a-InGaZnO4 model prepared by cooling at 270 K/ps, O atom (neighbours Zn at 1.93 Å (which has 3 O), Zn at 2.02 Å (4 O), In at 2.10 Å (5 O), In at 2.25 Å (6 O); 2.25 Å from the defect) at an O vacancy (charge +2; the missing O was bonded to 1 In and 3 Zn; nearest metals Zn at 1.9 Å, Zn at 2.1 Å, In at 2.6 Å, Zn at 2.9 Å and Ga at 3.3 Å)
functional: r2SCAN
remark: such values missed their lab check; a learned potential made the glass; includes a lasting rearrangement of the glass
¹⁷O quadrupole coupling C_Q (eQV_zz/h): 2.70 MHz
η (EFG): 0.66

alpha-quartz SiO2, C_Si–Cu_i pair, charge 0, spin 1/2, about C2 symmetry, nucleus: O with 1 C at 1.28 Å and 1 Si at 1.67 Å, 2.82 Å from the atom with the most spin, mean of 2 alike
functional: HSE06
isotropic hyperfine parameter a for ¹⁷O: -13.0 MHz
b(¹⁷O) in A∥ = a + 2b: -5.44 MHz
N↑ − N↓ in the atom's Voronoi cell: 0.017 electrons
Ns↑ − Ns↓ in the atom's PAW sphere: 0.001 electrons
site-projected net spin of p character (PAW sphere): 0.013 electrons

the reaction Ru(EtCp)* → Ru* + (EtCp)* on Ru(0001)
functional: rev-vdW-DF2
remark: this method missed its lab check; DFT didn't follow the whole path
transition-state energy relative to the adsorbed reactant: 0.96 eV

amorphous HfO2 at zero adsorbate coverage, ligand transfer O* + NbF5 → O-NbF4* + F*, which hands F to a top Hf atom (originally bonded to 5 O), 1.19 nm² surface cell
functional: r2SCAN+rVV10
remark: one patch of a glass that a learned potential made
r(F-Hf) at the TS, bond formed: 2.01 Å
r(Nb-O) at the TS, bond formed: 1.89 Å
Nb-F separation at the saddle point (bond broken in the reaction): 2.46 Å
lower limit of the imaginary vibrational frequency at the transition state: 40 cm⁻¹

CHCHCHCHCCH adsorbed on the Mo (111) facet
functional: rev-vdW-DF2
remark: this method missed its lab check
ΔE_form (ref. CH4(g) and H2(g)): 4.59 eV

aqueous oxidation of the Ge-Si bond of Ge(SiH3)(OH)2-SiH3 (a cluster model of SiGe) by peracetic acid with HF, 3 additional explicit water molecules, 1 M preassociated etchant, stepwise oxidation
functional: B3LYP-D4/C-PCM
remark: this method missed its lab check; ωB97M-V's barriers for Ge and SiGe are far above those from measured etch rates
ΔG at 25 °C from the lower to the upper of the two points defining the ωB97M-V barrier: 67.4 kJ/mol

Si(110) surface covered with adsorbed hydrogen, reaction PH3(g) + H* → PH2* + H2(g) (exchange with a surface group; the two bonds swap partners) at a surface Si atom, 1.25 nm² surface cell
functional: transition-state theory on r2SCAN+rVV10
remark: not checked against measurements
log10 r (r in s⁻¹ per free site), from the gas phase at 1 Torr and 400 °C: -12.3
log10 r (r in s⁻¹ per free site), from the gas phase at 1 Torr and 600 °C: -8.7
log10 r (r in s⁻¹ per free site), from the gas phase at 1 Torr and 800 °C: -6.4
log10 r (r in s⁻¹ per free site), from the gas phase at 1 Torr and 1000 °C: -4.8